DFT results

HSE06 on r2SCAN geometries run on amorphous InGaZnO4, H atom (neighbours Zn at 1.68 Å (which has 3 O), In at 1.98 Å (6 O); nearest O at 2.41 and 2.74 Å) at an O vacancy with one H 4.1 Å away (charge 0; as H on metal; the missing O was bonded to 2 In, 1 Ga and 1 Zn; the metals nearest to the vacant site are In at 1.9 Å, In at 2.1 Å, Zn at 2.2 Å, Ga at 3.3 Å and Ga at 3.4 Å) (remark: not checked against measurements; a learned potential made the glass; it may ionize in a larger cell; this form is never the stable one in HSE06) finished: Fermi contact term of the ¹H hyperfine interaction = 10.7 MHz, A_min(¹H) (hyperfine principal value of smallest magnitude) = 10.1 MHz, ¹H hyperfine interaction along the principal axis of second-strongest coupling = 10.2 MHz, largest-magnitude principal value of the ¹H hyperfine tensor = 11.9 MHz
LAK on r2SCAN geometries run on a-InGaZnO (In:Ga:Zn = 1:3:6), H atom (neighbours Ga at 1.56 Å (which has 3 O), Zn at 1.98 Å (4 O); nearest O at 2.17 and 2.59 Å) at an O vacancy holding one H (charge 0; as H on metal; the missing O was bonded to 1 In, 2 Ga and 1 Zn; nearest metals Zn at 1.7 Å, Ga at 1.9 Å, Ga at 2.3 Å, In at 2.7 Å and Ga at 3.2 Å) (remark: not checked against measurements; a learned potential made the glass; it may ionize in a larger cell; this form is never the stable one in HSE06) finished: Fermi contact term of the ¹H hyperfine interaction = 11.2 MHz, A_min(¹H) (hyperfine principal value of smallest magnitude) = 9.4 MHz, ¹H hyperfine interaction along the principal axis of second-strongest coupling = 10.8 MHz, largest-magnitude principal value of the ¹H hyperfine tensor = 13.4 MHz